Computed values

* 2H-silver aluminate: r2SCAN meta-GGA ρ 6.29 g cm⁻³, E_compound − E_competing phases -59 meV atom⁻¹, cohesive energy (E_coh) 5.22 eV atom⁻¹
* CdTaS₂ (space group P6₃/mmc): rev-vdW-DF2 ρ 7.21 g cm⁻³, E_compound − E_competing phases 57 meV atom⁻¹, electronic DOS g(EF) 0.52 per eV per atom
* V₃(O₂)F₁₃ (space group Pnma): r²SCAN+U+rVV10 ρ 2.97 g cm⁻³, E_compound − E_competing phases 56 meV atom⁻¹
* BaTe3 (space group P-421m): r2SCAN meta-GGA ρ 5.96 g cm⁻³, E_compound − E_competing phases 6 meV atom⁻¹, cohesive energy (E_coh) 3.28 eV atom⁻¹
* CaCuO₂ (space group Cmcm): r²SCAN+U ρ 4.51 g cm⁻³, E_compound − E_competing phases 18 meV atom⁻¹
* CsPrCuTe₃ (space group Cmcm): optB86b-vdW ρ 5.58 g cm⁻³, E_compound − E_competing phases 71 meV atom⁻¹, electronic DOS g(EF) 0.67 per eV per atom
* SrCu₂As₂ (space group C2/m), treated as non-magnetic: r2SCAN meta-GGA ρ 6.45 g cm⁻³, cohesive energy (E_coh) 3.67 eV atom⁻¹, electronic DOS g(EF) 0.226 per eV per atom
* Tl2Hg2ZnS4 (space group C2/c): r²SCAN+rVV10 ρ 7.62 g cm⁻³, cohesive energy (E_coh) 2.71 eV atom⁻¹
* Re2C (space group P63/mmc): r²SCAN+rVV10 ρ 18.41 g cm⁻³, E_compound − E_competing phases 234 meV atom⁻¹, cohesive energy (E_coh) 7.77 eV atom⁻¹, electronic DOS g(EF) 0.32 per eV per atom
* V₂Mn₅Co₂Al₃ (space group Immm): r2SCAN meta-GGA ρ 6.25 g cm⁻³, E_compound − E_competing phases 40 meV atom⁻¹, cohesive energy (E_coh) 4.14 eV atom⁻¹, electronic DOS g(EF) 0.43 per eV per atom
* HfZrCu (space group Fmmm): r2SCAN meta-GGA ρ 9.86 g cm⁻³, E_compound − E_competing phases 36 meV atom⁻¹, cohesive energy (E_coh) 5.42 eV atom⁻¹, electronic DOS g(EF) 0.95 per eV per atom
* Ga₃Hf₄N₄Cl₄ (space group P1̄): r²SCAN+rVV10 ρ 6.84 g cm⁻³, E_compound − E_competing phases 59 meV atom⁻¹, cohesive energy (E_coh) 5.72 eV atom⁻¹, electronic DOS g(EF) 0.09 per eV per atom